Calculations on Li(Pd) (q = 0) in Li2PdIn (#216) (32-site supercell, all Δμ = 0 relative to the elemental phases) with DFT (PBEsol) (remark: doubtful: it includes the strain energy of another functional's geometry) yield a ΔE_f of 0.89 eV.

With PBE0@PBE, we obtain for the SiGe (0001) surface (#166) (H-terminated 6.5 Å slab) a calculated E_gap of 2.67 eV. As measured, Si0.5Ge0.5 (alloy, amorphous) has an optical gap of 1.43 eV (film, hydrogenated a-Si,Ge:H, about 50 at.% Ge, magnetron sputtered, Tauc plot).

With optB86b-vdW, we obtain for a sheet of Al5GaSe6 (remark: doubtful: it includes the strain energy of another functional's geometry) an E_form of -0.65 eV atom⁻¹.

With DFT (PBEsol), we obtain for Mn3MgC (#221) a calculated E_gap of 0.00 eV.

Calculations on Si(Ta) (q = 0) in TaSiC2 (#186) (32-site supercell, all Δμ = 0 relative to the elemental phases) with DFT (PBE) yield a ΔE_f of -0.03 eV.

With DFT-LDA, we obtain for Ni(Si) (q = 0) (4-fold site) in CoNiSi4 (#166) (24-site supercell, all Δμ = 0 relative to the elemental phases) a ΔE_f of 0.96 eV.

With DFT (PBEsol), we obtain for the Ruddlesden-Popper Ba2ZrS4 (100) surface (film 7.4 angstroms in thickness) an ionization potential (IP) of 4.34 eV.

With SevenNet-l3i5 (machine-learned potential), we obtain for Cs2YAgF6 (#225) an E_form of -3.02 eV atom⁻¹.